compound & case & functional & remark & result \\
\hline
the gas-phase ligand exchange MoHCp(CO)3 + Zn(C2H5)2 → Mo(C2H5)Cp(CO)3 + ZnH(C2H5) & - & ωB97M-V//ωB97X-D3(BJ) & not checked against measurements & heat of reaction ΔH at 298 K 53.5 kJ mol⁻¹; ΔG$_{rxn}$ (100 °C, 1 bar) 61.7 kJ mol⁻¹; ΔG$_{rxn}$ (200 °C, 1 bar) 63.1 kJ mol⁻¹; ΔG$_{rxn}$ (300 °C, 1 bar) 64.5 kJ mol⁻¹; ΔG$_{rxn}$ (400 °C, 1 bar) 65.7 kJ mol⁻¹ \\
gas-phase ligand transfer Pt(CH$_{3}$)$_{2}$(1,5-cod) + Zn(C$_{2}$H$_{5}$)$_{2}$ → Pt(C$_{2}$H$_{5}$)(CH$_{3}$)(1,5-cod) + Zn(C$_{2}$H$_{5}$)(CH$_{3}$) & cod: 1,5-cyclooctadiene & r2SCAN-D4//ωB97X-D3(BJ) & not checked against measurements & heat of reaction ΔH at 298 K -11.0 kJ mol⁻¹ \\
gas-phase ligand exchange Ta((CH3)3CN)(N(CH3)2)3 + BCl3 → Ta((CH3)3CN)(N(CH3)2)2Cl + BCl2N(CH3)2 & - & ωB97M-V//ωB97X-D3(BJ) & not checked against measurements & heat of reaction ΔH at 298 K -159.1 kJ mol⁻¹; ΔG$_{rxn}$ (100 °C, 1 bar) -163.8 kJ mol⁻¹; ΔG$_{rxn}$ (200 °C, 1 bar) -165.1 kJ mol⁻¹; ΔG$_{rxn}$ (300 °C, 1 bar) -166.4 kJ mol⁻¹; ΔG$_{rxn}$ (400 °C, 1 bar) -167.6 kJ mol⁻¹ \\
insertion channel of the gas-phase SiHCl + SnCl$_{4}$ reaction leading to Sn(SiHCl$_{2}$)Cl$_{3}$ & - & PBE0-D3(BJ)//ωB97X-D3(BJ) & - & heat of reaction ΔH at 298 K -251.0 kJ mol⁻¹ \\
vapor-phase conversion of Mo(CH$_{2}$CHCH$_{2}$)$_{4}$ and SiH$_{3}$N(CH$_{3}$)$_{2}$ into Mo(CH$_{2}$CHCH$_{2}$)$_{3}$(N(CH$_{3}$)$_{2}$) and SiH$_{3}$CH$_{2}$CHCH$_{2}$ via exchange of ligands & - & r2SCAN-D4//ωB97X-D3(BJ) & not checked against measurements & heat of reaction ΔH at 298 K 65.4 kJ mol⁻¹ \\
vapor-phase ligand metathesis of Ti(CH$_{3}$)Cl$_{3}$ with SiH(CH$_{3}$)$_{3}$ giving TiHCl$_{3}$ and Si(CH$_{3}$)$_{4}$ & - & CCSD(T)//ωB97X-D3(BJ) & not checked against measurements & heat of reaction ΔH at 298 K 15.8 kJ mol⁻¹ \\
reaction of WO(NH$_{2}$)Cl$_{3}$ with NH$_{3}$ to form WO(NH$_{2}$)$_{2}$Cl$_{2}$ and HCl in the gas phase & - & ωB97M-V//ωB97X-D3(BJ) & this method missed its lab check on transition metals' reaction enthalpies & heat of reaction ΔH at 298 K 4.3 kJ mol⁻¹; ΔG$_{rxn}$ (100 °C, 1 bar) 9.8 kJ mol⁻¹; ΔG$_{rxn}$ (200 °C, 1 bar) 10.5 kJ mol⁻¹; ΔG$_{rxn}$ (300 °C, 1 bar) 11.1 kJ mol⁻¹; ΔG$_{rxn}$ (400 °C, 1 bar) 11.5 kJ mol⁻¹ \\
vapor-phase ligand metathesis of WH$_{3}$Cl$_{2}$ with SiH$_{4}$ giving WH$_{4}$Cl and SiH$_{3}$Cl & - & ωB97M-V//ωB97X-D3(BJ) & not checked against measurements; strong spin-orbit coupling is left out & heat of reaction ΔH at 298 K 62.6 kJ mol⁻¹; ΔG$_{rxn}$ (100 °C, 1 bar) 55.5 kJ mol⁻¹; ΔG$_{rxn}$ (200 °C, 1 bar) 53.4 kJ mol⁻¹; ΔG$_{rxn}$ (300 °C, 1 bar) 51.2 kJ mol⁻¹; ΔG$_{rxn}$ (400 °C, 1 bar) 49.0 kJ mol⁻¹ \\
abstraction B(CH$_{3}$)$_{3}$(g) + CF$_{3}$(g) → B(CH$_{2}$)(CH$_{3}$)$_{2}$(g) + CHF$_{3}$(g) & - & r2SCAN-D4//ωB97X-D3(BJ) & - & heat of reaction ΔH at 298 K -34.4 kJ mol⁻¹ \\
the gas-phase ligand exchange TiCpCl3 + Zn(C2H5)2 → Ti(C2H5)CpCl2 + Zn(C2H5)Cl & - & CCSD(T)//ωB97X-D3(BJ) & not checked against measurements & heat of reaction ΔH at 298 K -9.8 kJ mol⁻¹ \\
reaction of B(CH$_{3}$)(OCH$_{3}$)$_{2}$ with CH$_{3}$OH to form B(OCH$_{3}$)$_{3}$ and CH$_{4}$ in the gas phase & - & PW6B95-D3(BJ)//ωB97X-D3(BJ) & - & heat of reaction ΔH at 298 K -126.6 kJ mol⁻¹ \\
the gas-phase ligand exchange Sc(Me-amd)3 + AlH3 → ScH(Me-amd)2 + AlH2(Me-amd) & Me-amd: N,N'-dimethylacetamidinate & PW6B95-D3(BJ)//ωB97X-D3(BJ) & not checked against measurements & heat of reaction ΔH at 298 K -12.7 kJ mol⁻¹ \\